Within vdW-DF-C09, Cd substituting for Ag in Cr2AgSe4 in I41/amd (1 out of 4) is found to have a density of states within about 0.4 eV of the Fermi energy of 0.368 states/eV per atom, a spin polarization P close to the Fermi level of 65.56 %, a net magnetic moment of the simulation cell (spin only) of 21.57 μB and a largest on-site spin moment of 2.830 μB. Within DFT (PBEsol), Ag substituting for Mo in Mo3Se4 in R-3 (1 in 12) is found to have a ΔE_sub of 1.88 eV.